Compound & Case & Theory & Remark & Result \\
\hline
amorphous oxide with a metal composition of In:Ga:Zn = 4:1:1 & O atom (neighbours Ga at 1.85 Å (which has 4 O), In at 2.10 Å (4 O), In at 2.49 Å (6 O)), non-defective cell, melt-quench realization 7 & DFT (r2SCAN) & not checked against measurements; a learned potential made the glass & initial-state O 1s binding energy relative to the average for oxygen in the defect-free film 0.17 eV \\
amorphous oxide with a metal composition of In:Ga:Zn = 1:2:1 & O atom (bonded to 1 In, 2 Ga and 1 Zn; 3.93 Å from the defect) at interstitial H (charge +1; as a hydroxyl; nearest metals Ga at 2.4 Å, Ga at 2.5 Å, Zn at 2.9 Å, In at 3.1 Å and Ga at 3.2 Å) & DFT (r2SCAN) & not checked against measurements; a learned potential made the glass; without the cell's charged background, about 0.2 eV higher per unit of positive charge; with the core hole its sign may differ & initial-state O 1s binding energy relative to the average for oxygen in the defect-free film 0.12 eV; defect-induced initial-state shift in the O 1s binding energy of the same atom 0.03 eV \\
amorphous Ga-Zn oxide (Ga:Zn = 5:1) & O atom (bonded to 2 Ga and 1 Zn; 2.88 Å from the defect) at an O vacancy holding two H (charge 0; as two H on metals; the missing O was bonded to 3 Ga; nearest metals Ga at 1.8 Å, Ga at 2.1 Å, Ga at 2.2 Å, Ga at 3.1 Å and Zn at 3.4 Å) & DFT (r2SCAN) & not checked against measurements; a learned potential made the glass; with the core hole its sign may differ & initial-state O 1s binding energy relative to the average for oxygen in the defect-free film -0.42 eV; defect-induced initial-state shift in the O 1s binding energy of the same atom 0.09 eV \\
amorphous oxide with a metal composition of In:Ga:Zn = 1:4:1 & O atom (bonded to 1 In and 2 Ga; 2.83 Å from the defect) (the higher in shift of 2 such) at interstitial H (charge -1; as H on metal; nearest metals Ga at 1.6 Å, Zn at 2.7 Å, Ga at 3.1 Å, Ga at 3.2 Å and Zn at 3.3 Å) & DFT (r2SCAN) & not checked against measurements; a learned potential made the glass; usually not the lowest form at this charge; without the cell's charged background, about 0.2 eV higher per unit of positive charge; with the core hole its sign may differ & initial-state O 1s binding energy relative to the average for oxygen in the defect-free film -0.04 eV; defect-induced initial-state shift in the O 1s binding energy of the same atom -0.34 eV \\
amorphous Ga-Zn oxide (Ga:Zn = 1:5) & O atom (bonded to 4 Zn; 3.79 Å from the defect) at interstitial H (charge -1; as a hydroxyl; nearest metals Zn at 2.3 Å, Zn at 2.3 Å, Zn at 2.4 Å, Zn at 2.4 Å and Zn at 2.5 Å) & DFT (r2SCAN) & not checked against measurements; a learned potential made the glass; it may ionize in a larger cell; metals trap two of the electrons, and in HSE06 such forms are almost never as stable as charge +1; includes a lasting rearrangement of the glass; without the cell's charged background, about 0.2 eV higher per unit of positive charge; with the core hole its sign may differ & initial-state O 1s binding energy relative to the average for oxygen in the defect-free film -0.42 eV; defect-induced initial-state shift in the O 1s binding energy of the same atom -0.23 eV \\
amorphous oxide with a metal composition of In:Ga:Zn = 1:1:2 & O atom (bonded to 1 In and 2 Zn; to 2 In and 2 Zn without the defect; 3.56 Å from the defect) at an O vacancy holding one H (charge -1; as H on metal; the missing O was bonded to 2 In and 2 Zn; nearest metals Zn at 1.7 Å, Zn at 2.0 Å, In at 2.1 Å, In at 2.1 Å and In at 3.1 Å) & DFT (r2SCAN) & not checked against measurements; a learned potential made the glass; it may ionize in a larger cell; metals trap two of the electrons, and in HSE06 such forms are almost never as stable as charge +1; without the cell's charged background, about 0.2 eV higher per unit of positive charge; with the core hole its sign may differ & initial-state O 1s binding energy relative to the average for oxygen in the defect-free film -0.05 eV; defect-induced initial-state shift in the O 1s binding energy of the same atom -0.39 eV \\
amorphous oxide with a metal composition of In:Ga:Zn = 3:1:2 & O atom (bonded to 2 In and 1 Ga; 3.48 Å from the defect) at interstitial H (charge +1; as a hydroxyl; nearest metals Zn at 2.3 Å, Zn at 2.5 Å, Zn at 2.8 Å, Ga at 3.1 Å and Zn at 3.1 Å) & DFT (r2SCAN) & not checked against measurements; a learned potential made the glass; without the cell's charged background, about 0.2 eV higher per unit of positive charge; with the core hole its sign may differ & initial-state O 1s binding energy relative to the average for oxygen in the defect-free film -0.04 eV; defect-induced initial-state shift in the O 1s binding energy of the same atom -0.01 eV \\
amorphous indium zinc oxide with an atomic In:Zn ratio of 1:3 & O atom (bonded to 2 In and 2 Zn; to 1 In and 2 Zn without the defect; 3.68 Å from the defect) at an O vacancy (charge +2; the missing O was bonded to 4 Zn; nearest metals Zn at 1.5 Å, Zn at 1.9 Å, Zn at 2.8 Å, Zn at 2.9 Å and Zn at 3.0 Å) & DFT (r2SCAN) & not checked against measurements; a learned potential made the glass; includes a lasting rearrangement of the glass; without the cell's charged background, about 0.2 eV higher per unit of positive charge; with the core hole its sign may differ & initial-state O 1s binding energy relative to the average for oxygen in the defect-free film -0.17 eV; defect-induced initial-state shift in the O 1s binding energy of the same atom 0.17 eV \\
amorphous In-Ga-Zn oxide (In:Ga:Zn = 5:1:6) & O atom (bonded to 1 In, 1 Ga and 1 Zn; to 2 In, 1 Ga and 1 Zn without the defect; 3.43 Å from the defect) at two interstitial H from a split H2 (charge 0; as one H on metal and a hydroxyl; the metals nearest to either H are Zn at 1.7 Å, Zn at 1.8 Å, In at 2.7 Å, Zn at 2.7 Å and Zn at 2.7 Å) & DFT (r2SCAN) & not checked against measurements; a learned potential made the glass; with the core hole its sign may differ & initial-state O 1s binding energy relative to the average for oxygen in the defect-free film 0.00 eV; defect-induced initial-state shift in the O 1s binding energy of the same atom -0.20 eV \\
amorphous indium gallium oxide with an atomic In:Ga ratio of 1:2 & O atom (bonded to 1 In and 2 Ga; 3.10 Å from the defect) at an O vacancy (charge +2; the missing O was bonded to 3 Ga; nearest metals Ga at 1.8 Å, Ga at 2.1 Å, Ga at 2.8 Å, In at 3.1 Å and Ga at 3.5 Å) & DFT (r2SCAN) & not checked against measurements; a learned potential made the glass; without the cell's charged background, about 0.2 eV higher per unit of positive charge; with the core hole its sign may differ & initial-state O 1s binding energy relative to the average for oxygen in the defect-free film -0.38 eV; defect-induced initial-state shift in the O 1s binding energy of the same atom -0.16 eV \\
amorphous indium gallium oxide with an atomic In:Ga ratio of 2:1 & O atom (bonded to 2 In and 1 Ga; 3.08 Å from the defect) at interstitial H (charge -1; as a hydroxyl; nearest metals Ga at 2.4 Å, In at 2.6 Å, Ga at 2.8 Å, In at 3.0 Å and In at 3.1 Å) & DFT (r2SCAN) & not checked against measurements; a learned potential made the glass; metals trap two of the electrons, and in HSE06 such forms are almost never as stable as charge +1; without the cell's charged background, about 0.2 eV higher per unit of positive charge; with the core hole its sign may differ & initial-state O 1s binding energy relative to the average for oxygen in the defect-free film -0.69 eV; defect-induced initial-state shift in the O 1s binding energy of the same atom -0.09 eV \\
amorphous indium gallium oxide with an atomic In:Ga ratio of 1:1 & O atom (bonded to 2 In and 1 Ga; 3.71 Å from the defect) at interstitial H (charge -1; as a hydroxyl; nearest metals Ga at 2.6 Å, In at 2.6 Å, In at 2.6 Å, Ga at 3.1 Å and In at 3.2 Å) & DFT (r2SCAN) & not checked against measurements; a learned potential made the glass; it may ionize in a larger cell; metals trap two of the electrons, and in HSE06 such forms are almost never as stable as charge +1; includes a lasting rearrangement of the glass; without the cell's charged background, about 0.2 eV higher per unit of positive charge; with the core hole its sign may differ & initial-state O 1s binding energy relative to the average for oxygen in the defect-free film -0.11 eV; defect-induced initial-state shift in the O 1s binding energy of the same atom 0.12 eV \\
amorphous InGaZnO4 (cooled at 3 K/ps) & O atom (bonded to 1 In, 1 Ga and 1 Zn; to 1 In, 1 Ga and 2 Zn without the defect; 3.34 Å from the defect) at an O vacancy with one H 2.2 Å away (charge -1; as H on metal; the missing O was bonded to 1 In, 1 Ga and 2 Zn; the metals nearest to the vacant site are Ga at 1.7 Å, Zn at 1.8 Å, Zn at 2.3 Å, In at 2.4 Å and Zn at 2.9 Å) & DFT (r2SCAN) & not checked against measurements; a learned potential made the glass; metals trap two of the electrons, and in HSE06 such forms are almost never as stable as charge +1; without the cell's charged background, about 0.2 eV higher per unit of positive charge; with the core hole its sign may differ & initial-state O 1s binding energy relative to the average for oxygen in the defect-free film -0.19 eV; defect-induced initial-state shift in the O 1s binding energy of the same atom -0.55 eV \\
amorphous oxide with a metal composition of In:Ga:Zn = 4:2:3 & O atom (bonded to 2 In and 1 Ga; 3.14 Å from the defect) at an O vacancy with one H 3.7 Å away (charge -1; as H on metal; the missing O was bonded to 1 In, 1 Ga and 2 Zn; the metals nearest to the vacant site are Zn at 1.6 Å, In at 2.0 Å, In at 2.2 Å, Zn at 2.3 Å and Ga at 3.0 Å) & DFT (r2SCAN) & not checked against measurements; a learned potential made the glass; it may ionize in a larger cell; metals trap two of the electrons, and in HSE06 such forms are almost never as stable as charge +1; without the cell's charged background, about 0.2 eV higher per unit of positive charge; with the core hole its sign may differ & initial-state O 1s binding energy relative to the average for oxygen in the defect-free film -0.27 eV; defect-induced initial-state shift in the O 1s binding energy of the same atom 0.10 eV \\
amorphous oxide with a metal composition of In:Ga:Zn = 1:3:2 & O atom (bonded to 1 In and 2 Ga; 2.94 Å from the defect) (the higher in shift of 2 such) at interstitial H (charge -1; as H on metal; nearest metals Ga at 1.8 Å, In at 1.9 Å, Ga at 3.1 Å, Ga at 3.3 Å and Ga at 3.3 Å) & DFT (r2SCAN) & not checked against measurements; a learned potential made the glass; usually not the lowest form at this charge; includes a lasting rearrangement of the glass; without the cell's charged background, about 0.2 eV higher per unit of positive charge; with the core hole its sign may differ & initial-state O 1s binding energy relative to the average for oxygen in the defect-free film 0.09 eV; defect-induced initial-state shift in the O 1s binding energy of the same atom 0.28 eV \\
amorphous oxide with a metal composition of In:Ga:Zn = 2:1:3 & O atom (bonded to 2 Ga and 1 Zn; 3.74 Å from the defect) at an O vacancy with one H 3.7 Å away (charge +1; as H on metal; the missing O was bonded to 3 In and 2 Zn; the metals nearest to the vacant site are Zn at 2.2 Å, In at 2.2 Å, In at 2.3 Å, In at 2.5 Å and Zn at 2.5 Å) & DFT (r2SCAN) & not checked against measurements; a learned potential made the glass; without the cell's charged background, about 0.2 eV higher per unit of positive charge; with the core hole its sign may differ & initial-state O 1s binding energy relative to the average for oxygen in the defect-free film -0.04 eV; defect-induced initial-state shift in the O 1s binding energy of the same atom 0.09 eV \\
amorphous In-Ga-Zn oxide (In:Ga:Zn = 1:1:4) & O atom (bonded to 2 In and 2 Zn; 2.64 Å from the defect) at interstitial H (charge -1; as H on metal; nearest metals Zn at 1.6 Å, Zn at 1.7 Å, In at 2.9 Å, In at 2.9 Å and Zn at 3.0 Å) & DFT (r2SCAN) & not checked against measurements; a learned potential made the glass; usually not the lowest form at this charge; without the cell's charged background, about 0.2 eV higher per unit of positive charge; with the core hole its sign may differ & initial-state O 1s binding energy relative to the average for oxygen in the defect-free film -0.04 eV; defect-induced initial-state shift in the O 1s binding energy of the same atom -0.09 eV \\
amorphous In-Zn oxide (In:Zn = 1:2) & O atom (bonded to 5 Zn; 2.59 Å from the defect) at interstitial H (charge -1; as H on metal; nearest metals Zn at 1.6 Å, In at 1.8 Å, Zn at 2.4 Å, Zn at 2.9 Å and Zn at 3.1 Å) & DFT (r2SCAN) & not checked against measurements; a learned potential made the glass; usually not the lowest form at this charge; without the cell's charged background, about 0.2 eV higher per unit of positive charge; with the core hole its sign may differ & initial-state O 1s binding energy relative to the average for oxygen in the defect-free film 0.26 eV; defect-induced initial-state shift in the O 1s binding energy of the same atom -0.30 eV \\
amorphous indium zinc oxide with an atomic In:Zn ratio of 1:5 & O atom (bonded to 4 Zn; 2.59 Å from the defect) at an O vacancy holding one H (charge -1; as H on metal; the missing O was bonded to 4 Zn; nearest metals Zn at 1.7 Å, Zn at 1.8 Å, Zn at 1.9 Å, Zn at 2.1 Å and Zn at 3.2 Å) & DFT (r2SCAN) & not checked against measurements; a learned potential made the glass; it may ionize in a larger cell; metals trap two of the electrons, and in HSE06 such forms are almost never as stable as charge +1; without the cell's charged background, about 0.2 eV higher per unit of positive charge; with the core hole its sign may differ & initial-state O 1s binding energy relative to the average for oxygen in the defect-free film 0.10 eV; defect-induced initial-state shift in the O 1s binding energy of the same atom -0.16 eV \\
amorphous oxide with a metal composition of In:Ga:Zn = 10:1:1 & O atom (bonded to 4 In; to 3 In without the defect; 3.98 Å from the defect) at an O vacancy with one H 3.6 Å away (charge -1; as H on metal; the missing O was bonded to 3 In and 1 Zn; the metals nearest to the vacant site are In at 1.7 Å, In at 2.0 Å, In at 2.3 Å, In at 3.5 Å and In at 3.9 Å) & DFT (r2SCAN) & not checked against measurements; a learned potential made the glass; it may ionize in a larger cell; metals trap two of the electrons, and in HSE06 such forms are almost never as stable as charge +1; without the cell's charged background, about 0.2 eV higher per unit of positive charge; with the core hole its sign may differ & initial-state O 1s binding energy relative to the average for oxygen in the defect-free film 0.02 eV; defect-induced initial-state shift in the O 1s binding energy of the same atom 0.03 eV \\
amorphous oxide with a metal composition of In:Ga:Zn = 2:3:1 & O atom (bonded to 3 Ga; to 2 Ga and 1 Zn without the defect; 3.79 Å from the defect) at an O vacancy holding two H (charge 0; as two H on metals; the missing O was bonded to 1 In and 2 Ga; nearest metals In at 1.9 Å, Ga at 2.0 Å, Ga at 2.5 Å, Ga at 3.2 Å and Ga at 3.6 Å) & DFT (r2SCAN) & not checked against measurements; a learned potential made the glass; includes a lasting rearrangement of the glass; with the core hole its sign may differ & initial-state O 1s binding energy relative to the average for oxygen in the defect-free film -0.10 eV; defect-induced initial-state shift in the O 1s binding energy of the same atom 0.46 eV \\
amorphous In2O3 & O atom (bonded to 3 In; 2.71 Å from the defect) at an O vacancy (charge 0; the missing O was bonded to 4 In; nearest metals In at 2.0 Å, In at 2.2 Å, In at 2.5 Å, In at 2.5 Å and In at 3.4 Å) & DFT (r2SCAN) & not checked against measurements; a learned potential made the glass; it may ionize in a larger cell; with the core hole its sign may differ & initial-state O 1s binding energy relative to the average for oxygen in the defect-free film -0.37 eV; defect-induced initial-state shift in the O 1s binding energy of the same atom 0.09 eV \\
amorphous indium zinc oxide with an atomic In:Zn ratio of 1:1 & O atom (bonded to 2 In and 2 Zn; 3.19 Å from the defect) at an O vacancy holding one H (charge +1; as H on metal; the missing O was bonded to 1 In and 3 Zn; nearest metals Zn at 2.0 Å, In at 2.2 Å, Zn at 2.3 Å, In at 3.0 Å and Zn at 3.1 Å) & DFT (r2SCAN) & not checked against measurements; a learned potential made the glass; includes a lasting rearrangement of the glass; without the cell's charged background, about 0.2 eV higher per unit of positive charge; with the core hole its sign may differ & initial-state O 1s binding energy relative to the average for oxygen in the defect-free film 0.15 eV; defect-induced initial-state shift in the O 1s binding energy of the same atom 0.15 eV \\
amorphous gallium zinc oxide with an atomic Ga:Zn ratio of 1:1 & O atom (neighbours Ga at 1.81 Å (which has 4 O), Zn at 1.87 Å (3 O), Zn at 1.93 Å (4 O); 3.08 Å from the defect) at an O vacancy (charge +2; the missing O was bonded to 3 Ga; nearest metals Ga at 1.8 Å, Ga at 2.2 Å, Ga at 2.5 Å, Zn at 2.9 Å and Zn at 3.8 Å) & DFT (r2SCAN) & not checked against measurements; a learned potential made the glass; includes a lasting rearrangement of the glass; without the cell's charged background, about 0.2 eV higher per unit of positive charge; with the core hole its sign may differ & initial-state O 1s binding energy relative to the average for oxygen in the defect-free film -0.06 eV; defect-induced initial-state shift in the O 1s binding energy of the same atom 0.68 eV \\